Within BLYP, Ru3IrO8 (space group C2/m) (-1.5% biaxial strain in the (001) plane) is found to have an average volume per atom of 11.0 Å³/atom.